Computed values

Within DFT (r2SCAN), Heusler Pd$_2$SnTi [Fm-3m, no. 225] is found to have an imaginary dielectric function ε$_2$ (interband only) at 3 eV of 13 and an imaginary dielectric function ε$_2$ (interband only) at 5 eV of 9.4.
intermetallic NbV [Pm-3m, no. 221] was studied in DFT (r2SCAN), where its imaginary dielectric function ε$_2$ (interband only) at 3 eV equals 21 and its imaginary dielectric function ε$_2$ (interband only) at 5 eV equals 15.
Within DFT (r2SCAN), SrCaZnSi3 [Fmmm] is found to have an imaginary dielectric function ε$_2$ (interband only) at 3 eV of 16 and an imaginary dielectric function ε$_2$ (interband only) at 5 eV of 8.0.
intermetallic Y$_6$AuZn$_2$ [Immm, no. 71] was studied in DFT (r2SCAN), where its imaginary dielectric function ε$_2$ (interband only) at 0.5 eV equals 68, its imaginary dielectric function ε$_2$ (interband only) at 0.75 eV equals 44, its imaginary dielectric function ε$_2$ (interband only) at 1 eV equals 32, its imaginary dielectric function ε$_2$ (interband only) at 1.25 eV equals 31, its imaginary dielectric function ε$_2$ (interband only) at 1.5 eV equals 26 and its imaginary dielectric function ε$_2$ (interband only) at 2 eV equals 16.